Simulation summary

When Cu2GaAlS4 [I-4] (+0.75% biaxial strain in the (001) plane) is calculated with DFT-PBE, the electron effective mass m* is 0.17 mₑ.

We ran DFT-PBE on AlLaSi [I4₁md, no. 109] (on the lattice of LaAlGe) (remark: doubtful) and found that its density of states N(E) averaged over approximately EF ± 0.2 eV is 0.220 states/eV per atom.